DFT results

Within rSCAN, LaScTa2O8 [P2] is found to have a calculated direct band gap of 4.566 eV.
Within r2SCAN+rVV10, trigonal HfSnTe₄ [P3̄m1, #164] is found to have a D(E) averaged from about 0.2 eV below to about 0.2 eV above EF of 0.228 states/eV per atom, a Hill-averaged shear modulus GH of 14.55 GPa, a VRH Young's modulus of 36.87 GPa, an elastic stiffness c11 of 77.08 GPa, an elastic stiffness c12 of 24.43 GPa and an elastic stiffness c13 of 10.99 GPa.